Simulation summary

W2SeS3, sheet | HSE06@PBE | calculated E_g 2.41 eV
InScO3 (indium scandium oxide) in P63/mmc, hexagonal | GW (G₀W₀@PBEsol) | calculated E_g 3.63 eV
LiSbO2 in P4mm, tetragonal, uniaxial strain ε = +1.6% along [110] | GW (G₀W₀@PBE) | calculated E_g 2.35 eV
Mn2CoNiP2 in Pmn21, +3% biaxial strain in the (001) plane | DFT (PBEsol) | calculated E_g 0.00 eV